Simulation summary

CHOH* → COH* + H* on Ir(100) / RPBE//rev-vdW-DF2 / activation energy from the adsorbed reactant 0.54 eV
BHF2* → BHF* + F* on Rh(100) / optB88-vdW//rev-vdW-DF2 (remark: the same calculation in rev-vdW-DF2 missed its lab check; the path may rise further; only an estimate, as no saddle converged; further bonds break past the saddle; the top lies below the separated reactants or products) / activation energy from the adsorbed reactant 0.00 eV / E_TS − E(gas-phase reactant) -0.14 eV